DFT results

An In atom (with a share of the trapped electrons; neighbours O at 2.14, 2.19, 2.19 and 2.36 Å; nearest metal Ga at 2.74 Å; 3.66 Å from the defect) at interstitial H (charge -1; as a hydroxyl; nearest metals In at 2.7 Å, In at 2.8 Å, In at 2.8 Å, Ga at 2.8 Å and Ga at 2.9 Å) in low-density amorphous InGaZnO4 (4.75 g/cm³) was studied in LAK on r2SCAN geometries (remark: such values missed their lab check, which had only other elements; a learned potential made the glass; it may ionize in a larger cell; metals trap two of the electrons, and in HSE06 such forms are almost never as stable as charge +1; includes a lasting rearrangement of the glass), where its quadrupole coupling C_Q of ¹¹⁵In equals -197 MHz and its field-gradient asymmetry η equals 0.49.